DFT results

Calculations on RuO2 [P42/mnm] (+2.4% biaxial strain in the (001) plane) with GFN1-xTB (tight binding) yield a strain-induced change in total energy of 12.04 meV/atom and an average in-plane normal stress (+ tensile, − compressive) of 5.965 GPa.

With PET-OMAD-S (machine-learned potential), we obtain for Sn2S3Se [Imm2] (uniaxial strain ε = +2.4% along [100]) a strain-induced change in total energy of 2.700 meV/atom and a σ (uniaxial, tension positive) of 1.494 GPa.

With DFT-PBE, we obtain for Ge7Si [P3m1] ((0001) plane strained biaxially by +1%, remaining dimensions unchanged) a strain-induced change in total energy of 2.348 meV/atom and an average in-plane normal stress (+ tensile, − compressive) of 1.520 GPa.

With DFT-PBE, we obtain for CdHgZn2Te4 [Cm] (uniaxial strain ε = +2% along [010]) a strain-induced change in total energy of 1.640 meV/atom and a σ (uniaxial, tension positive) of 0.846 GPa.

Calculations on Co2Ni2Cu4Al7 [P3m1] (-1.2% biaxial strain in the (0001) plane) with EAM (force field) yield a strain-induced change in total energy of 2.336 meV/atom and an average in-plane normal stress (+ tensile, − compressive) of -2.057 GPa.

With PBE+D3(BJ), we obtain for a two-dimensional crystal of BiSbTe3 (under an in-plane biaxial strain of -1.5%) a strain-induced change in total energy of 3.544 meV/atom and a mean normal membrane stress (tension positive) of -1.196 N/m.

Calculations on Si3Ge3N8 [Cc] (applied [001]–[010] shear of +1.8%) with r2SCAN+rVV10 yield a strain-induced change in total energy of 1.337 meV/atom and a shear stress of 2.095 GPa.

With PET-OMat-S (machine-learned potential), we obtain for MnB2 (manganese diboride) [P6/mmm] (biaxial ε_∥ = +2.25%, (0001) plane) a strain-induced change in total energy of 17.09 meV/atom and an average in-plane normal stress (+ tensile, − compressive) of 15.40 GPa.

Calculations on L12-ordered Au3Cu (biaxial ε_∥ = +1%, (001) plane) with EAM (force field) yield a strain-induced change in total energy of 1.000 meV/atom and an average in-plane normal stress (+ tensile, − compressive) of 0.989 GPa.

With rigid-ion Morse (force field), we obtain for ZrO2 (zirconium(IV) oxide) [P4_2/nmc] ((001) plane strained biaxially by -3.6%, remaining dimensions unchanged) (remark: doubtful) a strain-induced change in total energy of 78.13 meV/atom and an average in-plane normal stress (+ tensile, − compressive) of -34.49 GPa.

With EAM (force field), we obtain for AgAl3 [C2/m] (biaxial ε_∥ = +1.6%, (001) plane) a strain-induced change in total energy of 3.206 meV/atom and an average in-plane normal stress (+ tensile, − compressive) of 1.808 GPa.

Calculations on Li12Au4SO11 [Amm2] (uniaxial strain ε = +0.75% along [010]) with PET-MAD-S 1.6 (machine-learned potential) yield a strain-induced change in total energy of 0.218 meV/atom and a σ (uniaxial, tension positive) of 0.800 GPa.

Calculations on Mn3Co6Ga2Ge [P-3m1] (-4.5% axial strain along [11-20] at fixed cross-section) with MACE-MPA-0 (machine-learned potential) yield a strain-induced change in total energy of 27.92 meV/atom and a σ (uniaxial, tension positive) of -17.65 GPa.

Calculations on Sn2GeSeTe2 [P-3m1] (applied [0001]–[1-100] shear of +1.2%) with PET-OMat-S (machine-learned potential) yield a strain-induced change in total energy of 0.566 meV/atom and a shear stress of 0.507 GPa.

With DFT-PBE, we obtain for Zr2Nb6C3N5 [P3m1] ((0001) plane strained biaxially by +3%, remaining dimensions unchanged) (remark: doubtful) a strain-induced change in total energy of 33.84 meV/atom.

Calculations on ZrCoBi [F-43m] (-1.5% uniaxial strain along [001], other dimensions held) with DFT-r2SCAN yield a strain-induced change in total energy of 3.844 meV/atom and a σ (uniaxial, tension positive) of -4.150 GPa.